Calculated properties

TASK predicts that substitutional N on an O site near the amorphous Al2O3/amorphous InGaZnO4 interface (at a depth of 6.5 Å in amorphous InGaZnO4 from interface 1) (remark: one site in one model; shallow levels aren't counted; includes a wider rearrangement of the stack; a lower state of another sort isn't counted; its depth differs with its charge) has an equilibrium trap charge state with EF at Ev of a-InGaZnO4 of 7 e.